r2SCAN+rVV10 run on In4N2PSb (R3m) finished: atomic volume = 21.7 Å³/atom